First-principles data

Task: estimate the RPBE result for P at the Σ5 (001) twist grain boundary in fcc Ir (one solute atom per 0.74 nm²) (remark: the same calculation in r2SCAN missed its lab check).
Answer: segregation energy from a substitutional site in bulk Ir (negative if bound) (most stable site) -1.45 eV

Task: estimate the r²SCAN result for thorium at the coincidence-lattice interface of iridium (111) with the nitrogen-terminated (111) face of TiN (substituting for Ir 0.8 Å from the interface plane, one solute atom per 1.02 nm², matched at 16:13 surface cells, rotated by 13.9°, TiN strained by 0.8% and 0.8%) (remark: not checked against measurements; an idealized interface, with no sites tried inside the TiN; the solute relaxes over 1 Å off that site).
Answer: segregation energy from a substitutional site in bulk Ir (negative if bound) -5.36 eV

Task: estimate the r²SCAN result for Al at the Ir(111)/β-Si3N4(0001) coincidence interface (substituting on the most open Ir site, one solute atom per 1.60 nm², matched at 25:3 surface cells, rotated by 30°, Si3N4 strained by 3.2% and 3.2%) (remark: not checked against measurements; an idealized interface, with no sites tried inside the Si3N4).
Answer: segregation energy from a substitutional site in bulk Ir (negative if bound) -0.53 eV

Q: What does RPBE give for P at the coincidence interface of Ir(111) with Ta-terminated WC-type TaN(0001) (one solute atom per 1.02 nm², matched at 16:13 surface cells, rotated by 13.9°, TaN strained by 2.7% and 2.7%) (remark: not checked against measurements; an idealized interface, with no sites tried inside the TaN)?
A: The segregation energy from a substitutional site in bulk Ir (negative if bound) (most stable site) is -1.09 eV.